{"formula": "the reaction CH3CH2CH2CH2* → CH3CH2CHCH2* + H* on Mo(110)", "xc": "rev-vdW-DF2", "remark": "this method missed its lab check", "intrinsic activation energy of the surface step, from the adsorbed reactant [eV]": 0.25}
{"formula": "elementary step RuCl(CO)2* + * → RuCl(CO)* + CO* on Ru(0001)", "xc": "rev-vdW-DF2", "remark": "this method missed its lab check", "intrinsic activation energy of the surface step, from the adsorbed reactant [eV]": 0.11}